Calculated properties

| compound | symmetry | system | functional | remark | result |
|---|---|---|---|---|---|
| hydroxylated α-cristobalite SiO2(101) (single silanols, 4.9 OH/nm²) | - | band of the O-H stretch of OH bonded to Ta (3 modes per cell) at the reacting site before the step Ta-O-H* + HfCl4 → Ta-O-HfCl3* + HCl (earlier: TaCl5 binds at O-H and loses Cl as HCl, then H2O replaces the grafted group's Cl with OH, releasing HCl (four times)), in-plane cell area of 1.6 nm² | r²SCAN+rVV10 | - | d_avg of the bonds involved in the stretching mode 0.962 Å; axial component of the bond's Cartesian interatomic force constant 49.8 eV/Å² |
| N vacancy decorated with 2 H atoms in the interfacial region of Si3N4 on the polar faces of GaN | - | Ga-face (0001) GaN/a-Si3N4 interface 1, 1.5 Å into the Si3N4 | r2SCAN | one site in one model; one charge is only metastable; its rebonding leaves an atom further out short of a bond; the same calculation in HSE06 missed its lab check | defect transition level (+1/0) above E_V of GaN 2.66 eV |
| the reaction NH3* → NH2* + H* on Ru(0001) precovered with 1.3 cod per nm² | - | 1.59 nm² cell, cod: 1,5-cyclooctadiene | harmonic transition-state theory on r²SCAN+rVV10//rev-vdW-DF2 | the same calculation in rev-vdW-DF2 missed its lab check on clean surfaces' barriers; any barrier to entering the layer is left out | log10 of the reactive uptake coefficient at 300 °C, excluding site blocking by the layer -3.4 |
| NiSi2(597) surface | - | fluorite structure, unreconstructed, vicinal to (111), terraces terminated by a complete Si-Ni-Si trilayer, second most stable edge termination in PBEsol at mid-range chemical potentials, lowest-coordinated atom 5-fold Si, Si excess of 1 per period relative to bulk plus terraces | r²SCAN+rVV10 on rescaled PBEsol geometries | not checked against measurements | E_vac − E_F 4.79 eV |
| gas-phase dissociative electron attachment e⁻ + LaH(NEtMe)2 → La(NEtMe)2 + H⁻ | - | - | PBE0-D3(BJ)//ωB97X-D3(BJ) | not checked against measurements | thermodynamic threshold energy at 0 K 2.23 eV |
| amorphous Ta3N5 network | - | reaction Ta-N + HCl → Ta-Cl + H-N of one molecule with one Ta-N bond, reacting Ta–N bond of 1.92 Å, one selected for a low-lying TS, attacked Ta 5-fold coordinated by N, leaving N with 3 Ta neighbours at 104° and 141° to the bond, molecule not yet present | r²SCAN+rVV10 | a learned potential made the glass | Bader atomic charge Q of the attacked tantalum centre 2.53 e; Bader charge on the leaving N atom -1.51 e |
| Sn_4 cluster on a 1T-SnS2 monolayer | - | lowest-energy geometry found, no chemical reaction with the support | rev-vdW-DF2 | the same calculation in r2SCAN+rVV10 missed its lab check; the program warned about an electronic state | binding energy per atom relative to free atoms (positive = bound) 2.91 eV |
| 8-formula-unit CaTiO3 perovskite supercell with 1 In substituted for Ti and 1 F for O | - | zero-stress geometry in P1, lowest-energy atomic arrangement found, axes chosen so that a_pc ≤ b_pc ≤ c_pc | PBEsol | not checked against measurements | lattice parameter a 3.819 Å; unit-cell edge length b 3.834 Å; c-axis lattice constant 3.864 Å; unit-cell volume per formula unit (V/Z) 56.56 Å^3; mean interoctahedral B–X–B bond angle 151.3 degrees; largest cell-angle deviation Δθ_max from 90° 1.5 degrees |
| gaseous Ga(allyl)3 | - | name: tris(allyl)gallium | G0W0@ωB97X-D3(BJ)//ωB97X-D3(BJ) | - | negative of the energy of occupied level 1 relative to vacuum, counted from the highest, degenerate levels grouped 8.5 eV |
| Cr at the Σ5 (001) twist boundary in body-centred cubic Mo | - | solute concentration at the boundary of 1 atom/0.99 nm² | r2SCAN | this method missed its lab check | solute binding energy at the most stable site relative to a substitutional site in bulk Mo, negative if bound -0.43 eV |
| amorphous indium gallium zinc oxide with an atomic ratio of In:Ga:Zn = 10:1:1 | - | O atom (bonded to 4 In; 2.98 Å from the defect) at an O vacancy with one H 2.1 Å away (charge -1; as H on metal; the missing O was bonded to 3 In and 1 Zn; the metals nearest to the vacant site are In at 1.6 Å, In at 1.8 Å, Zn at 2.4 Å, In at 2.8 Å and In at 3.5 Å) | r2SCAN | such values missed their lab check; a learned potential made the glass; it may ionize in a larger cell; metals trap two of the electrons, and in HSE06 such forms are almost never as stable as charge +1; the sign means little, as η is near 1 | ¹⁷O quadrupole coupling C_Q (eQV_zz/h) -1.48 MHz; EFG asymmetry parameter η 0.94 |
| the first transition state in the aqueous cleavage of the Si-N bond of SiF3-NHSi(NH2)3 (a cluster model of silicon nitride) by HF | - | 3 further explicit waters, etchant at 1 mol/L, associative path; at this point: Si-F forms | B3LYP-D4/C-PCM | - | Si–N(leaving group) distance 1.675 Å; unsigned wavenumber of the imaginary mode 73 1/cm; d(Si–F) of the forming bond 2.788 Å; ∠(incoming group···central atom–leaving group) 83 degrees |
| one additional Ir atom in an amorphous borosilicate network with four B atoms per 15 Si atoms | - | charge state q = +2, lowest-energy site per supercell, averaged over supercells | r2SCAN | the glass is a bond-switching model | Bader partial charge of iridium 1.08 e; total magnetic moment 1 μB |
| clean W(110) | - | Cl atom (bonded to 3 W of the surface; one of 3 alike) of reacted PCl3 (split into P (on W) and 3 × Cl (on W)), surface concentration Γ = 0.88 nm⁻² | RPBE ΔSCF on r²SCAN+rVV10 geometries | its lab check passed, but had no case like this; other products may be lower | Cl 2p3/2 core-level binding energy (CLBE, Fermi-level reference, aligned to one measured peak) 199.60 eV |
| Ni(cyclo[CCHCHCHCH])(CH2CHCH2) at the Al-terminated NiAl(100) surface | - | - | r²SCAN+rVV10//rev-vdW-DF2 | the same calculation in rev-vdW-DF2 missed its lab check; an adsorbate's ring lies on the surface, and has nearly left its metal | energy of formation from Ni(s), CH4(g) and H2(g) 6.92 eV |
| bare RuAl(110) | - | ordered monolayer of the sulfonic acid C18H38O3S (R-SO3H → RSO3* + ½ H2, R = octadecyl), 3.19 molecules per nm², 2 per cell | rev-vdW-DF2 | this kind of calculation missed its lab check; r2SCAN+rVV10's magnetism here may be an artefact; such changes were mostly too negative | overlayer-induced change in work function ΔW -0.96 eV |
| clean Ir(111) | - | band of the antisymmetric N-C stretch of CH3 bonded to N (mixed with the rock of CH3 bonded to N; the higher in wavenumber of 2 such; 3 modes per cell) at the reacting site after the step Hf(NMe2)4 → Hf(NMe2)3* + NMe2*, in-plane cell area of 1.0 nm² | r²SCAN+rVV10 | such values missed their lab check in r2SCAN+rVV10; the product may have lower forms | intensity-weighted mean harmonic frequency 1167 1/cm |
| rhombohedral perovskite LaAlO3 | - | fluorine incorporated on the oxygen sublattice paired with strontium incorporated on the lanthanum sublattice (F_O–Sr_La), charge 0, atom: Sr with 1 F at 2.54 Å, 11 O at 2.61 to 2.83 Å and 2 Al at 3.22 Å, part of the defect | HSE06 ΔSCF on r²SCAN geometries | such values missed their lab check, which had only other elements | Sr 3d XPS chemical shift vs. Sr on the La site (q = -1) 0.30 eV |
| *Al(CH3)2Cl → *Al(CH3)Cl + *CH3 on Al3Sc(111) (Al/Sc-terminated, Sc precoverage 10.3 nm⁻²) | - | in-plane cell area 1.16 nm² | harmonic transition-state theory on r²SCAN+rVV10//rev-vdW-DF2 | the same calculation in rev-vdW-DF2 missed its lab check on clean surfaces' barriers; the surface itself rearranges; may include the slab's own magnetism; the program warned about an electronic state; an adsorbed state may be short-lived; it may split as it lands; the barrier may be too high, as the path starts above the reactants' lowest state; may be too fast, as any rise to the separated fragments isn't counted | log10 k_f(200 °C) in s⁻¹ 5.6; log10 k_f(300 °C) in s⁻¹ 7.0; log10 k_f(400 °C) in s⁻¹ 7.9 |
| amorphous HfO2 on amorphous InGa3Zn2O8 | - | added F atom (bonded to 2 Hf at 2.13 to 2.19 Å with an angle of 102°; 0.9 Å into the amorphous HfO2 from the interface) at an O vacancy with added 2 F (charge 0; 0.3 Å into the amorphous HfO2 from the interface) in a stack | HSE06 ΔSCF | atoms' shifts narrowly missed their lab check; one small model of the interface | core-level F 1s binding energy (on a scale that puts the mean O 1s line of the amorphous HfO2 at 531 eV, calibrated to one measured line of each element) 685.44 eV |
| Si DB backed by three Si atoms near the Si(001)/Al2O3 interface | - | 0.9 Å into the Si from interface 1, the upper (001) face of Si against Al2O3, total charge -1, reaction: Si-H + H in a bond of the channel → bare Si + H2 | HISS | one path at one site in one model; the atom ends bonded to another, not bare; the bonds that change differ from those named; the products have a lower arrangement; the same calculation in HSE06 missed its lab check | energy of the final state relative to the neutral dangling bond alone, H2 in the gas and an electron at the conduction edge of Si 0.07 eV |
| amorphous indium gallium zinc oxide with an atomic ratio of In:Ga:Zn = 2:3:1 | - | Ga atom (bonded to 5 O at 1.84 to 2.13 Å), quenched, defect-free, sample ID 6 | LAK on r²SCAN geometries | such values missed their lab check; a learned potential made the glass | ⁷¹Ga quadrupolar coupling constant C_Q 10.2 MHz |
| uncoated wurtzite-phase ZnO (10-10) | - | ordered monolayer of the alcohol C18H38O (R-OH → RO* + H*, R = octadecyl, H* on a surface anion), 3-molecule cell, 4.47 molecules/nm² | BEEF-vdW on rev-vdW-DF2 geometries | this kind of calculation missed its lab check; such changes were mostly too negative; protons moved, so the layer isn't quite the equation's product | ΔΦ (vacuum level shift, no band bending) -0.89 eV |
| hafnon (HfSiO4) | - | titanium incorporated on the hafnium sublattice paired with yttrium incorporated on the hafnium sublattice (Ti_Hf–Y_Hf), charge state -1 | r2SCAN | such values missed their lab check | initial-state O 1s core-level binding energy shift relative to the pristine crystal for an atom 1.2 Å from the defect center -0.56 eV; initial-state O 1s core-level binding energy shift relative to the pristine crystal for an atom 1.3 Å from the defect center -0.31 eV; O 1s core-electron binding energy shift ΔCEBE referenced to defect-free bulk (initial-state model, mean of 2 atoms at a distance of 2.6 Å from the defect centre) -0.12 eV; O 1s core-electron binding energy shift ΔCEBE referenced to defect-free bulk (initial-state model, mean of 2 atoms at a distance of 2.8 Å from the defect centre) -0.76 eV; initial-state O 1s core-level binding energy shift relative to the pristine crystal for an atom 3.1 Å from the defect center -0.57 eV; initial-state O 1s core-level binding energy shift relative to the pristine crystal for an atom 3.2 Å from the defect center -0.49 eV |
| corundum (Al2O3) | - | gold interstitial (Au_i), charge 0, spin 1/2, about C1 symmetry, nucleus: O with 4 Al at 1.84 to 2.10 Å, 2.68 Å from the atom with the most spin | HSE06 | this charge is never the stable one | ¹⁷O isotropic hyperfine coupling constant -50.0 MHz; electron–nuclear dipolar coupling constant T for ¹⁷O (A∥ = A_iso + 2T) -3.99 MHz; ¹⁷O quadrupole coupling constant 2.17 MHz; EFG asymmetry parameter η 0.13; Voronoi spin population of the atom 0.030 electrons; s-orbital spin population in the atom's PAW sphere 0.005 electrons |
| bare Ta(110) | - | ordered monolayer of the carboxylic acid C13H23F3O2 (R-COOH → RCOO* + ½ H2, R = 12,12,12-trifluorododecyl), 3.26 molecules per nm², 1 per cell | optB88-vdW on rev-vdW-DF2 geometries | this kind of calculation missed its lab check; such changes were mostly too negative; noisy by about 0.05 eV; a carboxylate has bent over, and binds through its carbon too | overlayer-induced change in work function ΔW -0.63 eV |
| sixfold-coordinated site on ScF3(100) | - | reaction Sc(NMe2)* + 2 F* → Sc vacancy + ScF2(NMe2)(g) at a top Sc atom (originally bonded to 6 F), surface area of 1.62 nm² per cell | ωB97M-V//r²SCAN+rVV10 | not checked against measurements; includes a rearrangement of the surface; the vacancy's form may be peculiar to r2SCAN+rVV10 | desorption energy of the etching product 4.79 eV |
| SiH2I2* → SiHI2* + H* on the Si-terminated CoSi2(111) surface with 1.8 PF3/nm² preadsorbed | - | in-plane cell area 1.12 nm² | harmonic transition-state theory on r²SCAN+rVV10//rev-vdW-DF2 | the same calculation in rev-vdW-DF2 missed its lab check on clean surfaces' barriers | log10 k_f(200 °C) in s⁻¹ 8.5; log10 k_f(300 °C) in s⁻¹ 9.2; log10 k_f(400 °C) in s⁻¹ 9.7; log10 of the reverse rate coefficient in s⁻¹ per surface site at 300 °C, for unit coverages of the reacting species -2.1 |
| amorphous Ga-Zn-O with Ga:Zn = 2:1 | - | O atom (bonded to 3 Ga; 2.70 Å from the defect) at an O vacancy holding two H (charge +2; as one H on metal and a hydroxyl; the missing O was bonded to 2 Ga and 1 Zn; nearest metals Zn at 1.7 Å, Ga at 1.8 Å, Ga at 3.1 Å, Ga at 3.3 Å and Ga at 3.3 Å) | r2SCAN | not checked against measurements; a learned potential made the glass; includes a lasting rearrangement of the glass; without the cell's charged background, about 0.2 eV higher per unit of positive charge; with the core hole its sign may differ | ΔE_B(O 1s, initial state) with respect to the pristine-film O average 0.44 eV; defect-induced initial-state shift in the O 1s binding energy of the same atom 0.01 eV |
| antipolar Pbca Hf0.5Zr0.5O2 co-doped with 6.25% La on the cation sublattice and 3.12% Cl on the anion sublattice | - | zero pressure, one Hf15Zr15La2O62Cl2 SQS | LDA | not checked against measurements | E − E_Pca2_1 -17.8 meV per formula unit |
| gas-phase dissociative electron attachment e⁻ + Ta(CH2SiMe3)Cl4 → Ta(CH2SiMe3)Cl3⁻ + Cl | - | - | B2GP-PLYP-D3(BJ)//ωB97X-D3(BJ) | not checked against measurements; a ground state's spin is unsure | thermodynamic threshold energy at 0 K 2.67 eV |
| InAs | F-43m, cubic | constant hydrostatic P = −2 GPa, tension ∥ [111], other σ_ij relaxed, σ and ε referenced to the state under P alone | RPBE | not checked against measurements | theoretical tensile strength, taken at the first true-stress peak 5.08 GPa; ε_eng at peak tensile stress 11.9 % |